- tetragonal Pd2CsP2 (I4/mmm): DFT (PBE) magnetic moment 0.0 Bohr magnetons per atom
- monoclinic IrRhO3 (10-2) (P21/c): r2SCAN meta-GGA surface energy per unit area 1.8 J m-2